Calculated properties

r2SCAN ΔSCF on HSE06 geometries predicts that an O atom (bonded to 4 Hf at 2.09 to 2.26 Å; 2.1 Å from the defect's centre; 5.2 Å into the monoclinic HfO2 from the interface) at interstitial H (charge -1; 4.5 Å into the monoclinic HfO2 from the interface) in a stack of monoclinic HfO2(001) on amorphous SiO2 (remark: atoms' shifts narrowly missed their lab check; one small model of the interface) has an O 1s BE shift vs. the mean BE inside defect-free m-HfO₂ of -0.29 eV.

r2SCAN on r2SCAN+rVV10 geometries gives the reaction Si-Si + H2S → Si-SH + H-Si of one molecule with one Si-Si bond in a-Si:H with 10 at.% H (H₁₂Si₁₀₈ model) (cleaving one typical 2.36 Å bond, attacked Si 4-fold and leaving Si 4-fold coordinated by Si, angles to the bond at the leaving atom 88°, 102° and 111°) (remark: not checked against measurements; a learned potential made the glass; other bonds change too; some cells of the glass have a lower form) a reactant complex energy with respect to the isolated molecule and the empty glass of 2.69 eV.

PBE0-D3(BJ)//ωB97X-D3(BJ) gives the silylation channel of the gas-phase ZrF₄ + SiH₂Cl₂ reaction leading to Zr(SiHCl₂)F₃ + HF (remark: not checked against measurements; an atom bridges the metal and another atom in the product) a 298 K reaction enthalpy of 206.2 kJ/mol.

LAK on r2SCAN geometries gives an O atom (bonded to 2 Ga and 2 Zn; 3.00 Å from the defect) at an O vacancy (charge 0; the missing O was bonded to 2 Ga and 1 Zn; nearest metals Zn at 1.4 Å, Ga at 1.7 Å, Ga at 3.0 Å, Ga at 3.1 Å and Ga at 3.4 Å) in amorphous ternary oxide containing gallium and zinc in a mole ratio of 1 to 1 (remark: such values missed their lab check; a learned potential made the glass) a nuclear quadrupole coupling constant C_Q of ¹⁷O of 2.63 MHz.

r²SCAN predicts that the (Al_Ti + F_O) complex in antiferrodistortive SrTiO₃ (charge 0, on the O site with 2 Ti at 1.96 Å and 4 Sr at 2.76 Å) has a Bader charge on a single O atom at 4.8 Å from the defect centre of -1.29 e and a Bader charge on a single O atom at 5.0 Å from the defect centre of -1.27 e.

RPBE//rev-vdW-DF2 gives SiF₂I₂_ads → SiF₂I_ads + I_ads on silicon-terminated Mo₅Si₃(110) (remark: the reactant is unbound in this method, so this means little) an energy barrier for the surface reaction from the adsorbed initial state of 0.18 eV.

r2SCAN+rVV10 gives the etch step (*Si)2SiI2 + I2(g) → (*Si)SiI3 + *SiI (I2 breaking the Si-Si back bond; once the site has reacted with 1 HI) on H/Si(111) at a coverage of one H on every top-layer Si atom (periodic slab with a lateral area of 1.15 nm²) (remark: other bonds change too; the saddle covers only part of the step) a ZPE correction to Ea (adsorbed state → TS) of -0.03 eV and a transition-state ZPVE relative to that of the separated reactants of -0.02 eV.

LAK on r2SCAN geometries gives an O atom (bonded to 2 In and 1 Zn; 2.96 Å from the defect) at an O vacancy (charge 0; the missing O was bonded to 2 In, 1 Ga and 1 Zn; nearest metals Zn at 1.5 Å, Ga at 1.6 Å, In at 2.7 Å, In at 2.7 Å and Zn at 3.2 Å) in non-crystalline In–Ga–Zn oxide with [In]:[Ga]:[Zn] = 2:1:2 (remark: such values missed their lab check; a learned potential made the glass) a nuclear quadrupole coupling constant C_Q of ¹⁷O of 5.56 MHz.

HSE06-D3(BJ)//r2SCAN+rVV10 predicts that the reaction Sn(OH)3* + F* + H2O(g) → Sn(OH)4* + HF(g) at a top Sn atom (originally bonded to 6 F) on SnF₄(001) (lateral cell area of 1.65 nm²) (remark: not checked against measurements; a state is an ion pair, not a neutral adsorbed molecule) has a ΔE_rxn for the ligand-uptake step of -0.08 eV.

DLPNO-CCSD(T)/CBS//B3LYP-D4 plus ωB97M-V/SMD solvation gives the aqueous cleavage of the Si-Si bond of SiH(OSiH3)(SiH3)-SiH3 (a cluster model of silicon's native oxide) by acid hydrolysis with H3O⁺ (microsolvated by 3 additional H2O, c(etchant) = 1 mol/L, direct path without an adduct) (remark: this method missed its lab check; the change with temperature is unreliable; probably too high, as the hydronium must stay beside the bond) a log₁₀(k_TST/s⁻¹) per bond (80 °C, [etchant] = 1 M) of -15.5 and a log₁₀(k_TST/s⁻¹) per bond (160 °C, [etchant] = 1 M) of -12.2.

RPBE//r2SCAN+rVV10 predicts that the reaction Ge-H* + ZrCp(NMe2)3 → Ge-NMe2* + ZrH(C5H5)(NMe2)2 (ligand's swap with surface hydrogen) on Ge(100)-(2×1)-H with singly H-terminated dimer atoms (1.28 nm² slab cell) (remark: not checked against measurements) has a reactant adsorption energy (negative if bound) of 0.56 eV, a reaction energy ΔE, separated reactants → separated products of 0.93 eV, an energy of the adsorbed products relative to the separated reactants, before desorption of 2.27 eV and a desorption energy of the gaseous product of -1.33 eV.

PBEsol ΔSCF on HSE06 geometries predicts that an O atom (bonded to 1 H at 0.98 Å, 1 Ga at 2.11 Å, 1 In at 2.24 Å and 1 Hf at 2.33 Å; bonded to the added H; 1.9 Å into the amorphous In3GaZn2O8 from the interface) at N on O's site with added H (charge +5; spin moment 1 μB; 1.8 Å into the amorphous In3GaZn2O8 from the interface) in a stack of a-HfO₂ on a-In₃GaZn₂O₈ (remark: atoms' shifts narrowly missed their lab check; one small model of the interface; includes a wider rearrangement of the stack; atoms move off their sites) has an O 1s initial-state shift referenced to the same atom without the defect of 1.65 eV and an O 1s ΔBE, final-state part (with defect minus without, same atom) of 0.58 eV.